Simulation summary

Task: estimate the r2SCAN meta-GGA result for α-diarsenic tritelluride.
Answer: calculated EP at the smallest direct gap 2.74 eV and calculated absorption onset relative to the band gap 0.15 eV

Q: What does r²SCAN+rVV10 give for RaThTe4 (P21) (gap: G0W0, wavelength: 1064, thickness: 500)?
A: The calculated EP at the smallest direct gap is 2.72 eV.

Q: What does r2SCAN meta-GGA give for B1 N1 Te1 (P321, No. 150)?
A: The calculated EP at the smallest direct gap is 2.01 eV and the calculated absorption onset relative to the band gap is 0.38 eV.

Task: estimate the r²SCAN+rVV10 result for Cs1 Nb1 S2 (P6_3/mmc, No. 194).
Answer: calculated EP at the smallest direct gap 2.63 eV

Task: estimate the r2SCAN meta-GGA result for sodium hexafluorohafnate(IV) (P-31m, No. 162) (gap: HSE06, wavelength: 589, thickness: 500).
Answer: calculated EP at the smallest direct gap 1.91 eV

Q: What does r²SCAN+rVV10 give for C1 Cu1 Na1 O3 (Ibca, No. 73)?
A: The calculated EP at the smallest direct gap is 0.54 eV.

Task: estimate the r²SCAN+D4 result for titanium trisulphide (P2_1/m, No. 11).
Answer: calculated EP at the smallest direct gap 0.00 eV

Q: What does r2SCAN meta-GGA give for tin(II) oxide (P2_1/c, No. 14)?
A: The calculated EP at the smallest direct gap is 0.66 eV and the calculated absorption onset relative to the band gap is 0.16 eV.